First-principles data

trigonal Cu2ScCrO4 [P-3m1] was studied in r²SCAN+U, where its mean Bader basin volume V_Bader of Cu equals 15.3 Å3, its mean Bader basin volume V_Bader of Sc equals 8.1 Å3, its mean Bader basin volume V_Bader of Cr equals 8.2 Å3 and its mean Bader basin volume V_Bader of O equals 12.0 Å3.

cubic NbNiCuZn [F-43m] was studied in DFT-r2SCAN, where its mean Bader basin volume V_Bader of Nb equals 13.7 Å3, its mean Bader basin volume V_Bader of Ni equals 13.7 Å3, its mean Bader basin volume V_Bader of Cu equals 12.9 Å3 and its mean Bader basin volume V_Bader of Zn equals 12.5 Å3.

orthorhombic Sc2GeAs [Cmcm] was studied in DFT-r2SCAN, where its mean Bader basin volume V_Bader of Sc equals 11.5 Å3, its mean Bader basin volume V_Bader of Ge equals 26.3 Å3 and its mean Bader basin volume V_Bader of As equals 30.4 Å3.

SrMgPd4Sb2 [R-3m] was studied in DFT-r2SCAN, where its mean Bader basin volume V_Bader of Sr equals 19.7 Å3, its mean Bader basin volume V_Bader of Mg equals 5.2 Å3, its mean Bader basin volume V_Bader of Pd equals 22.0 Å3 and its mean Bader basin volume V_Bader of Sb equals 24.7 Å3.

Within DFT-r2SCAN, monoclinic ordered YSn0.5Ge0.5 [P2_1/m] is found to have a mean Bader basin volume V_Bader of Y of 17.6 Å3, a mean Bader basin volume V_Bader of Sn of 34.8 Å3 and a mean Bader basin volume V_Bader of Ge of 30.6 Å3.

SrFe2Rh3 [P6/mmm] was studied in DFT-r2SCAN, where its mean Bader basin volume V_Bader of Sr equals 17.4 Å3, its mean Bader basin volume V_Bader of Fe equals 12.5 Å3 and its mean Bader basin volume V_Bader of Rh equals 20.4 Å3.

monoclinic NiPdSe4 [P2/m] was studied in r²SCAN+rVV10, where its mean Bader basin volume V_Bader of Ni equals 10.6 Å3, its mean Bader basin volume V_Bader of Pd equals 15.7 Å3 and its mean Bader basin volume V_Bader of Se equals 21.9 Å3.

Within r²SCAN+U, monoclinic Li2Fe2NpO6 [C2/m] is found to have a mean Bader basin volume V_Bader of Li of 3.0 Å3, a mean Bader basin volume V_Bader of Fe of 9.5 Å3, a mean Bader basin volume V_Bader of Np of 13.9 Å3 and a mean Bader basin volume V_Bader of O of 14.1 Å3.

rhombohedral PrAlH6 [R-3m] was studied in DFT-r2SCAN, where its mean Bader basin volume V_Bader of Pr equals 18.5 Å3, its mean Bader basin volume V_Bader of Al equals 4.4 Å3 and its mean Bader basin volume V_Bader of H equals 8.7 Å3.

rhombohedral ordered Cs0.625Rb0.375Br [R-3m] was studied in r²SCAN+rVV10, where its mean Bader basin volume V_Bader of Cs equals 40.6 Å3, its mean Bader basin volume V_Bader of Rb equals 30.5 Å3 and its mean Bader basin volume V_Bader of Br equals 48.8 Å3.

Within DFT-r2SCAN, orthorhombic La2Co2In [Cmmm] is found to have a mean Bader basin volume V_Bader of La of 23.8 Å3, a mean Bader basin volume V_Bader of Co of 19.4 Å3 and a mean Bader basin volume V_Bader of In of 33.7 Å3.

rhombohedral AgCu7F12 [R-3] was studied in r²SCAN+U, where its mean Bader basin volume V_Bader of Ag equals 18.2 Å3, its mean Bader basin volume V_Bader of Cu equals 10.5 Å3 and its mean Bader basin volume V_Bader of F equals 11.8 Å3.

monoclinic Ti4PtIn [C2/m] was studied in DFT-r2SCAN, where its mean Bader basin volume V_Bader of Ti equals 13.5 Å3, its mean Bader basin volume V_Bader of Pt equals 25.1 Å3 and its mean Bader basin volume V_Bader of In equals 23.2 Å3.

Within DFT-r2SCAN, tetragonal Sr3RhTi2O9 [P4/mmm] is found to have a mean Bader basin volume V_Bader of Sr of 15.5 Å3, a mean Bader basin volume V_Bader of Rh of 10.2 Å3, a mean Bader basin volume V_Bader of Ti of 6.7 Å3 and a mean Bader basin volume V_Bader of O of 12.2 Å3.

Within DFT-r2SCAN, rhombohedral ScZr3Fe8 [R3m] is found to have a mean Bader basin volume V_Bader of Sc of 10.9 Å3, a mean Bader basin volume V_Bader of Zr of 14.7 Å3 and a mean Bader basin volume V_Bader of Fe of 15.3 Å3.

triclinic Ac2CdOsO8 [P-1] was studied in DFT-r2SCAN, where its mean Bader basin volume V_Bader of Cd equals 18.0 Å3, its mean Bader basin volume V_Bader of Ac equals 20.6 Å3, its mean Bader basin volume V_Bader of Os equals 8.9 Å3 and its mean Bader basin volume V_Bader of O equals 13.1 Å3.

Sr3Pd3Si2 [Pnma] was studied in DFT-r2SCAN, where its mean Bader basin volume V_Bader of Sr equals 20.0 Å3, its mean Bader basin volume V_Bader of Pd equals 28.2 Å3 and its mean Bader basin volume V_Bader of Si equals 21.0 Å3.

Within DFT-r2SCAN, Ca2Pt6BP [Pmmn] is found to have a mean Bader basin volume V_Bader of Ca of 12.5 Å3, a mean Bader basin volume V_Bader of Pt of 21.1 Å3, a mean Bader basin volume V_Bader of B of 5.8 Å3 and a mean Bader basin volume V_Bader of P of 13.7 Å3.

Within DFT-r2SCAN, tetragonal MnNiPdAu [I-4m2] is found to have a mean Bader basin volume V_Bader of Mn of 10.6 Å3, a mean Bader basin volume V_Bader of Ni of 11.9 Å3, a mean Bader basin volume V_Bader of Pd of 16.3 Å3 and a mean Bader basin volume V_Bader of Au of 18.8 Å3.

Within DFT-r2SCAN, trigonal Sc3InCN [P-3m1] is found to have a mean Bader basin volume V_Bader of Sc of 10.5 Å3, a mean Bader basin volume V_Bader of In of 32.3 Å3, a mean Bader basin volume V_Bader of C of 17.1 Å3 and a mean Bader basin volume V_Bader of N of 15.1 Å3.

orthorhombic mercury(II) metavanadate [Pbca] was studied in DFT-r2SCAN, where its mean Bader basin volume V_Bader of Hg equals 18.1 Å3, its mean Bader basin volume V_Bader of V equals 6.6 Å3 and its mean Bader basin volume V_Bader of O equals 12.4 Å3.

rhombohedral Mg3AuZn8 [R3m] was studied in DFT-r2SCAN, where its mean Bader basin volume V_Bader of Mg equals 6.4 Å3, its mean Bader basin volume V_Bader of Au equals 25.2 Å3 and its mean Bader basin volume V_Bader of Zn equals 17.9 Å3.

thortveitite-type scandium digermanate [C2/m] was studied in DFT-r2SCAN, where its mean Bader basin volume V_Bader of Sc equals 8.9 Å3, its mean Bader basin volume V_Bader of Ge equals 7.1 Å3 and its mean Bader basin volume V_Bader of O equals 15.0 Å3.

Within DFT-r2SCAN, orthorhombic Pd6Cu2Ag [Fmmm] is found to have a mean Bader basin volume V_Bader of Pd of 15.4 Å3, a mean Bader basin volume V_Bader of Cu of 11.4 Å3 and a mean Bader basin volume V_Bader of Ag of 14.8 Å3.